Simulation summary

Formula	Space group	Case	Method	Remark	Highest zone-center phonon frequency [cm⁻¹]	observed
MnMoAl	P4/nmm	-	HSE12	without LO-TO splitting	370	-
Sc2In2S	R-3m	-0.5% uniaxial deformation along [11-20]	r2SCAN	without LO-TO splitting	360	-
B7N5P2	I-4m2	-	MACE-MPA-0 (machine-learned potential)	doubtful: it relaxed to a cell whose proportions differ from the given one's by over 8%; without LO-TO splitting	1035	-
In4AlGaN6	Pm	-1% uniaxial deformation along [100]	GFN1-xTB (tight binding)	without LO-TO splitting	485	-
ZrTiAg	I4mm	-2% uniaxial deformation along [100]	EAM (force field)	without LO-TO splitting	222	-
Nb2TiMo	Cmm2	-	PBEsol	without LO-TO splitting	222	-
Ti4Zn	I4/mmm	+1.2% biaxial strain in the (100) plane	MACE-MPA-0 (machine-learned potential)	without LO-TO splitting	243	-
ilmenite-type zinc metatitanate	R-3	-	PBEsol	without LO-TO splitting	688	-
NaTlTeSe4	Cm	-	PBEsol	without LO-TO splitting	226	-
SrMgAg5	I-4m2	-	r2SCAN	without LO-TO splitting	256	-
CaVMnP2	I-4m2	-	MACE-MPA-0 (machine-learned potential)	doubtful: it relaxed to a cell whose proportions differ from the given one's by over 8%; without LO-TO splitting	316	-
LaCo2Ge2	I4/mmm	-	HSE06	without LO-TO splitting	294	-
alpha-oxygen	-	P = 3 GPa	rVV10	without LO-TO splitting	1502	-
AsSeCl	C2/m	at 3 GPa	r2SCAN+D3(BJ)	without LO-TO splitting	290	-
Zr2Hf2CoIrSi4	C222	on the lattice of Zr2Ta2CoIrSi4	PBEsol	without LO-TO splitting	565	-
AgGaSnS4	I-4	-	PET-OMAD-S (machine-learned potential)	without LO-TO splitting	344	-
Mo3S2SeTe3	Cm	-	rVV10	without LO-TO splitting	378	-
AsFCl2	Cm	P = 3 GPa	r2SCAN+D3(BJ)	without LO-TO splitting	554	-
MgCaO2	R-3m	-1.6% (0001) biaxial strain	PBEsol	without LO-TO splitting	526	-
TiAuB	Cmcm	on the lattice of TiCuB	r2SCAN	without LO-TO splitting	966	-
HfO2	Pca21	-	r2SCAN	without LO-TO splitting	742	HfO2 (monoclinic, P21/c): highest zone-centre phonon 774 cm⁻¹ (highest Raman-active mode, Raman spectroscopy)
Bi2Te3-type diindium tritelluride	R-3m	-	r2SCAN+rVV10	without LO-TO splitting	155	-
In4PAs2Sb	P-42m	-	GFN1-xTB (tight binding)	without LO-TO splitting	317	-
ScZn3GaSe6	R3m	-	r2SCAN+D3(BJ)	without LO-TO splitting	302	-